{"compound": "In3Ga5Se5S3", "space_group": "P3m1", "system": "at 1 GPa", "method": "r²SCAN+D3(BJ)", "theoretical smallest direct gap [eV]": 1.229}
{"compound": "monoclinic ZrMo₂SnSe₈", "space_group": "P2/m", "system": "under 4 GPa pressure", "method": "HSE06", "density of states within about 0.4 eV of the Fermi level [states/eV per atom]": 0.199}
{"compound": "monoclinic YHfFe₂CGe₂", "space_group": "Cm", "system": "under 5 GPa pressure", "method": "WC", "theoretical band gap [eV]": 0.0}
{"compound": "monoclinic MnAg₂", "space_group": "C2/m", "system": "+1.5% (010) biaxial strain", "method": "PBEsol+DMFT", "largest lasting moment of a d shell in the paramagnet [μB]": 3.792, "largest instantaneous moment of a d shell [μB]": 3.873}
{"compound": "orthorhombic Sc₂SbTe", "space_group": "Pmmn", "method": "PBEsol", "remark": "without LO-TO splitting", "highest zone-center phonon [cm⁻¹]": 258}
{"compound": "monoclinic Al₂B₄As₃PSb₂", "space_group": "Cm", "system": "[010] axis strained uniaxially by +1.5%", "method": "LDA", "theoretical smallest direct gap [eV]": 0.517}
{"compound": "trigonal Sn₄Ge₂S₃Te₃", "space_group": "P3m1", "method": "PET-OMat-S (machine-learned potential)", "lowest optical phonon at the zone centre (negative if imaginary) [cm⁻¹]": -48.48}
{"compound": "orthorhombic InAl₂B₂BiSb₄", "space_group": "Imm2", "system": "applied [001]–[100] shear of +2.25%", "method": "r2SCAN", "theoretical band gap [eV]": 0.0}
{"compound": "tetragonal ordered Si₀.₁₂₅Ge₀.₈₇₅", "space_group": "P-4m2", "system": "[001] axis strained uniaxially by +1.5%", "method": "AM05", "volume [Å³ per atom]": 23}
{"compound": "RuInF6", "space_group": "R-3m", "method": "SevenNet-l3i5 (machine-learned potential)", "remark": "not the ground state", "volume [Å³ per atom]": 16}
{"compound": "monoclinic W₂TiS₅Te", "space_group": "Cm", "method": "HLE17", "remark": "doubtful", "electron effective mass [electron masses]": 2.47}
{"compound": "monoclinic Mg₂AgGaSeO₃", "space_group": "Cm", "method": "HSE06", "theoretical smallest direct gap [eV]": 2.330, "hole mass (harmonic mean over directions) [m_e]": 1.717}
{"compound": "monoclinic Sn₄N₅", "space_group": "C2/m", "method": "PBEsol", "density of states within about 0.2 eV of the Fermi level [states/eV per atom]": 0.191}
{"compound": "cubic CoPt₇", "space_group": "Fm-3m", "system": "(001) in-plane biaxial strain of +2%, no out-of-plane cell relaxation", "method": "SevenNet-0 (machine-learned potential)", "energy relative to the unstrained cell [meV/atom]": 17.78, "mean in-plane stress, positive in tension [GPa]": 8.963}
{"compound": "cubic NiO", "space_group": "Fm-3m", "system": "magnetic moments reversed on every other (001) plane", "lab value": "NiO (Fm-3m): ordered moment = 2 μB (for Ni, bulk)", "method": "r2SCAN", "largest spin moment on one atom [μB]": 1.710}
{"compound": "tetragonal LaBi₂O₄Cl", "space_group": "P4/mmm", "system": "(001) in-plane biaxial strain of +1%, no out-of-plane cell relaxation", "method": "PBEsol+D3(BJ)-ATM", "energy relative to the unstrained cell [meV/atom]": 2.628, "mean in-plane stress, positive in tension [GPa]": 2.444}